| Formula | Symmetry | Method | net spin moment [Bohr magnetons per atom] |
|---|---|---|---|
| rhombohedral Ir2Co5 | R-3m | EV93 | 1.4 |